Computed values

* alpha-alumina [R-3c], point defect Co_Al, charge -1, spin 3/2, about C3 symmetry, nucleus: Al with 6 O at 1.86 to 1.98 Å, 3.44 Å from the atom with the most spin, mean of 3 alike: DFT-HSE06 quadrupole coupling eQVzz/h of ²⁷Al -4.42 MHz, field-gradient asymmetry η 0.38, net spin on the atom (in its Voronoi cell) 0.001 electrons